Q: What does GGA-PBEsol give for FePdNi (Cmcm, #63)?
A: The crystal density is 10.02 g/cc, the average nearest-neighbor distance is 2.501 Å, the lattice parameter along the a axis is 3.697 Å, the b lattice parameter is 10.61 Å, the c is 3.734 Å and the minimum distance from Pd to any other atom is 2.598 Å.

Q: What does r²SCAN give for Pb2SnTiO6 (R3m, #160)?
A: The crystal density is 8.586 g/cc, the lattice parameter along the a axis is 5.687 Å and the c is 14.02 Å.